First-principles data

tetragonal Co2 Mn1 N3 [I-4m2]
functional: r²SCAN
ρ: 5.93 g/cm³
E_hull (compound itself excluded from the hull): 93 meV/atom
E_coh: 4.62 eV/atom
density of states at the Fermi level: 0.43 per eV per atom